First-principles data

B in place of Si at the interface of TiSi(111) on Si(001), 1.12×10¹⁴ per cm² by DFT-r2SCAN (remark: the reference site may not be converged; an idealized interface; this method failed its lab check) => solute segregation energy ΔE_seg referenced to a bulk-like site in Si -1.06 eV, segregation energy from bulk TiSi -0.63 eV, solute partitioning energy from silicon into TiSi -0.43 eV